Computed values

[r²SCAN] amorphous Ga2O3, Ga atom (bonded to 4 O; 3.78 Å from the defect) at an O vacancy (charge 0; the missing O was bonded to 3 Ga; nearest metals Ga at 1.6 Å, Ga at 1.6 Å, Ga at 3.0 Å, Ga at 3.1 Å and Ga at 3.8 Å) (remark: such values missed their lab check; a learned potential made the glass): ⁷¹Ga quadrupole coupling constant (C_Q) = -14.3 MHz, electric-field-gradient (EFG) asymmetry η = 0.41
[HSE06 on r²SCAN geometries] amorphous InGaZnO4 of low density (5.53 g/cm³), Ga atom (bonded to 4 O; 2.47 Å from the defect) at an O vacancy holding two H (charge +2; as one H on metal and a hydroxyl; the missing O was bonded to 2 In, 1 Ga and 1 Zn; nearest metals Ga at 1.7 Å, Zn at 2.0 Å, In at 2.6 Å, In at 2.9 Å and Ga at 3.1 Å) (remark: such values missed their lab check; a learned potential made the glass): ⁷¹Ga quadrupole coupling constant (C_Q) = 39.3 MHz
[r²SCAN] amorphous oxide with a metal composition of In:Ga:Zn = 2:2:1, Ga atom (bonded to 4 O at 1.81 to 1.90 Å), defect-free, quenched sample 5 (remark: such values missed their lab check; a learned potential made the glass; the sign means little, as η is near 1): ⁷¹Ga quadrupole coupling constant (C_Q) = 21.8 MHz, electric-field-gradient (EFG) asymmetry η = 0.90
[LAK on r²SCAN geometries] amorphous In-Ga-Zn oxide (In:Ga:Zn = 3:2:1), Ga atom (bonded to 4 O at 1.80 to 1.91 Å), defect-free, quenched sample 2 (remark: such values missed their lab check; a learned potential made the glass): ⁷¹Ga quadrupole coupling constant (C_Q) = -20.8 MHz
[r²SCAN] amorphous oxide of In and Ga in the atomic ratio 1:1, Ga atom (bonded to 4 O; 2.72 Å from the defect) at an O vacancy holding one H (charge +1; as H on metal; the missing O was bonded to 1 In and 2 Ga; nearest metals Ga at 1.8 Å, In at 2.0 Å, Ga at 2.7 Å, Ga at 3.0 Å and In at 3.2 Å) (remark: such values missed their lab check; a learned potential made the glass): ⁷¹Ga quadrupole coupling constant (C_Q) = -26.0 MHz, electric-field-gradient (EFG) asymmetry η = 0.74
[HSE06 on r²SCAN geometries] amorphous oxide of In and Ga in the atomic ratio 1:5, Ga atom (bonded to 5 O; 3.31 Å from the defect) at interstitial H (charge -1; as a hydroxyl; nearest metals Ga at 2.6 Å, Ga at 2.6 Å, Ga at 2.7 Å, Ga at 2.8 Å and Ga at 2.8 Å) (remark: such values missed their lab check; a learned potential made the glass; metals trap two of the electrons, and in HSE06 such forms are almost never as stable as charge +1; includes a lasting rearrangement of the glass; the sign means little, as η is near 1): ⁷¹Ga quadrupole coupling constant (C_Q) = 13.4 MHz
[r²SCAN] amorphous oxide of Ga and Zn in the atomic ratio 1:1, Ga atom (bonded to 4 O; 3.41 Å from the defect) at an O vacancy holding two H (charge 0; as two H on metals; the missing O was bonded to 2 Ga and 2 Zn; nearest metals Ga at 1.9 Å, Zn at 2.3 Å, Zn at 2.7 Å, Zn at 3.0 Å and Ga at 3.0 Å) (remark: such values missed their lab check; a learned potential made the glass): ⁷¹Ga quadrupole coupling constant (C_Q) = 19.4 MHz, electric-field-gradient (EFG) asymmetry η = 0.51
[LAK on r²SCAN geometries] amorphous oxide of Ga and Zn in the atomic ratio 2:1, Ga atom (bonded to 4 O; 3.39 Å from the defect) at an O vacancy (charge 0; the missing O was bonded to 3 Ga; nearest metals Ga at 1.6 Å, Ga at 1.7 Å, Ga at 2.4 Å, Ga at 2.8 Å and Zn at 3.1 Å) (remark: such values missed their lab check; a learned potential made the glass; includes a lasting rearrangement of the glass): ⁷¹Ga quadrupole coupling constant (C_Q) = 16.4 MHz
[HSE06 on r²SCAN geometries] amorphous oxide with a metal composition of In:Ga:Zn = 1:3:2, Ga atom (bonded to 4 O; 3.56 Å from the defect) (the lower in coupling of 2 such) at an O vacancy holding one H (charge -1; as H on metal; the missing O was bonded to 3 Ga; nearest metals Ga at 1.6 Å, Ga at 1.8 Å, Ga at 2.1 Å, Ga at 3.4 Å and Ga at 3.6 Å) (remark: such values missed their lab check; a learned potential made the glass; metals trap two of the electrons, and in HSE06 such forms are almost never as stable as charge +1): ⁷¹Ga quadrupole coupling constant (C_Q) = 15.4 MHz
[HSE06 on r²SCAN geometries] amorphous oxide with a metal composition of In:Ga:Zn = 2:1:1, Ga atom (bonded to 5 O; 3.90 Å from the defect) at an O vacancy holding one H (charge +1; as H on metal; the missing O was bonded to 1 In, 1 Ga and 2 Zn; nearest metals In at 1.9 Å, Zn at 2.0 Å, Zn at 2.1 Å, Ga at 2.2 Å and Ga at 3.6 Å) (remark: such values missed their lab check; a learned potential made the glass): ⁷¹Ga quadrupole coupling constant (C_Q) = 16.3 MHz
[HSE06 on r²SCAN geometries] amorphous oxide with a metal composition of In:Ga:Zn = 3:1:2, Ga atom (bonded to 4 O; 3.50 Å from the defect) at an O vacancy holding one H (charge -1; as H on metal; the missing O was bonded to 4 In; nearest metals In at 1.9 Å, In at 2.0 Å, In at 2.3 Å, In at 2.3 Å and Ga at 3.5 Å) (remark: such values missed their lab check; a learned potential made the glass; metals trap two of the electrons, and in HSE06 such forms are almost never as stable as charge +1): ⁷¹Ga quadrupole coupling constant (C_Q) = 12.0 MHz
[LAK on r²SCAN geometries] amorphous oxide with a metal composition of In:Ga:Zn = 1:4:1, Ga atom (bonded to 5 O; 3.32 Å from the defect) at interstitial H (charge -1; as a hydroxyl; nearest metals Ga at 2.4 Å, Ga at 2.4 Å, Ga at 2.4 Å, Ga at 2.5 Å and Ga at 2.8 Å) (remark: such values missed their lab check; a learned potential made the glass; it may ionize in a larger cell; metals trap two of the electrons, and in HSE06 such forms are almost never as stable as charge +1): ⁷¹Ga quadrupole coupling constant (C_Q) = 16.3 MHz
[HSE06 on r²SCAN geometries] amorphous oxide of In and Ga in the atomic ratio 1:2, Ga atom (neighbours O at 1.81, 1.84, 1.93 and 2.15 Å; H at 1.72 Å; nearest metal Ga at 2.80 Å; 1.72 Å from the defect) at an O vacancy holding two H (charge +2; as one H on metal and a hydroxyl; the missing O was bonded to 4 Ga; nearest metals Ga at 1.8 Å, Ga at 2.0 Å, Ga at 2.2 Å, Ga at 2.2 Å and Ga at 3.3 Å) (remark: such values missed their lab check; a learned potential made the glass): ⁷¹Ga quadrupole coupling constant (C_Q) = -27.0 MHz, electric-field-gradient (EFG) asymmetry η = 0.55
[LAK on r²SCAN geometries] amorphous oxide with a metal composition of In:Ga:Zn = 5:1:6, Ga atom (bonded to 4 O; 3.29 Å from the defect) at interstitial H (charge -1; as H on metal; nearest metals Zn at 1.9 Å, In at 2.0 Å, In at 2.2 Å, Zn at 3.2 Å and Ga at 3.3 Å) (remark: such values missed their lab check; a learned potential made the glass; usually not the lowest form at this charge): ⁷¹Ga quadrupole coupling constant (C_Q) = 17.9 MHz
[HSE06 on r²SCAN geometries] amorphous oxide with a metal composition of In:Ga:Zn = 1:3:6, Ga atom (bonded to 4 O; 3.86 Å from the defect) at an O vacancy holding one H (charge +1; as H on metal; the missing O was bonded to 1 Ga and 3 Zn; nearest metals Ga at 1.7 Å, Zn at 2.1 Å, Zn at 2.4 Å, Zn at 2.8 Å and Zn at 3.3 Å) (remark: such values missed their lab check; a learned potential made the glass): ⁷¹Ga quadrupole coupling constant (C_Q) = 16.5 MHz
[LAK on r²SCAN geometries] amorphous oxide with a metal composition of In:Ga:Zn = 1:1:2, Ga atom (bonded to 4 O; 3.61 Å from the defect) at an O vacancy holding two H (charge 0; as two H on metals; the missing O was bonded to 1 In and 3 Zn; nearest metals Zn at 1.8 Å, In at 2.1 Å, Zn at 2.1 Å, Zn at 2.6 Å and Zn at 3.5 Å) (remark: such values missed their lab check; a learned potential made the glass): ⁷¹Ga quadrupole coupling constant (C_Q) = -14.8 MHz
[HSE06 on r²SCAN geometries] amorphous oxide with a metal composition of In:Ga:Zn = 4:2:3, Ga atom (bonded to 5 O; 3.75 Å from the defect) at an O vacancy (charge +2; the missing O was bonded to 1 In, 1 Ga and 1 Zn; nearest metals Zn at 2.0 Å, Ga at 2.5 Å, In at 2.5 Å, Zn at 3.2 Å and Ga at 3.6 Å) (remark: such values missed their lab check; a learned potential made the glass): ⁷¹Ga quadrupole coupling constant (C_Q) = -17.9 MHz
[r²SCAN] amorphous oxide with a metal composition of In:Ga:Zn = 3:1:1, Ga atom (bonded to 4 O; to 5 O without the defect; 2.01 Å from the defect) at an O vacancy (charge +2; the missing O was bonded to 1 In and 2 Ga; nearest metals Ga at 2.0 Å, In at 2.1 Å, Ga at 2.3 Å, Zn at 2.7 Å and In at 3.4 Å) (remark: such values missed their lab check; a learned potential made the glass): ⁷¹Ga quadrupole coupling constant (C_Q) = 27.8 MHz, electric-field-gradient (EFG) asymmetry η = 0.65
[LAK on r²SCAN geometries] amorphous oxide with a metal composition of In:Ga:Zn = 2:1:3, Ga atom (bonded to 4 O at 1.82 to 1.90 Å), defect-free, quenched sample 2 (remark: such values missed their lab check; a learned potential made the glass): ⁷¹Ga quadrupole coupling constant (C_Q) = 18.6 MHz
[LAK on r²SCAN geometries] amorphous In-Ga-Zn oxide (In:Ga:Zn = 2:1:2), Ga atom (with a share of the trapped electrons; neighbours O at 1.91, 1.96 and 1.99 Å; nearest metal Ga at 2.54 Å; 1.62 Å from the defect) at an O vacancy (charge 0; the missing O was bonded to 1 In and 2 Ga; nearest metals Ga at 1.6 Å, Ga at 1.6 Å, In at 2.7 Å, Ga at 3.2 Å and Zn at 3.3 Å) (remark: such values missed their lab check; a learned potential made the glass): ⁷¹Ga quadrupole coupling constant (C_Q) = 21.8 MHz, electric-field-gradient (EFG) asymmetry η = 0.80
[LAK on r²SCAN geometries] amorphous In-Ga-Zn oxide (In:Ga:Zn = 1:2:1), Ga atom (bonded to 4 O; 1.95 Å from the defect) at an O vacancy (charge +2; the missing O was bonded to 1 In and 2 Ga; nearest metals Ga at 2.0 Å, In at 2.4 Å, Ga at 2.6 Å, Zn at 2.6 Å and In at 3.2 Å) (remark: such values missed their lab check; a learned potential made the glass; includes a lasting rearrangement of the glass; the sign means little, as η is near 1): ⁷¹Ga quadrupole coupling constant (C_Q) = -19.0 MHz